Simulation summary

Cr2TaNbC4 in No. 166 was studied in HLE17, where its magnetization M equals 0.61 μB/atom.
Within CAM-B3LYP, Mn2GeCl6 in No. 12 (spins up-up-down-down) is found to have a magnetization M of 0.00 μB/atom.
NiPt2Fe in No. 10 was studied in AM05, where its magnetization M equals 1.08 μB/atom.
Within HSE06, Sr3Ru2O7 in I4/mmm (+1% biaxial strain in the (110) plane) is found to have a magnetization M of 0.33 μB/atom.
Within PBEsol, MgMnCoPt in P-42m (+2% biaxial strain in the (100) plane) is found to have a magnetization M of 1.06 μB/atom.
ZnNiFe2C in No. 123 (spins 120° spiral) was studied in PBEsol, where its magnetization M equals 0.00 μB/atom.
Within MVS, YFe2Ge2 in I4/mmm is found to have a magnetization M of 0.99 μB/atom.
Within r2SCAN, Ti3MoRu3Co in P4mm is found to have a magnetization M of 0.26 μB/atom.
Within optB86b-vdW, Cu4NiCo5 in No. 156 is found to have a magnetization M of 0.81 μB/atom.
SnCoIrV in No. 216 (on the lattice of MnIrCoSn) was studied in PBEsol, where its magnetization M equals 0.74 μB/atom.
Co2FeHf2 in No. 71 was studied in r2SCAN, where its magnetization M equals 0.64 μB/atom.
Within HSE06, Ta5VCoSb in Pmm2 is found to have a magnetization M of 0.42 μB/atom.
Within PBEsol, Ag3Ni6Ru in No. 156 is found to have a magnetization M of 0.24 μB/atom.
Within r2SCAN, Fe5Pt4Ni in Pmmm (+1.2% biaxial strain in the (001) plane) is found to have a magnetization M of 1.81 μB/atom.
Within HSE06, Cu2AgCo9 in No. 2 is found to have a magnetization M of 1.50 μB/atom.
In the lab, unstrained Co2MnGe (Heusler, Fm-3m) shows a saturation moment per atom of 1.23 μB. Heusler Co2MnGe (+2% biaxial strain in the (111) plane, other dimensions held) was studied in TM, where its magnetization M equals 1.25 μB/atom.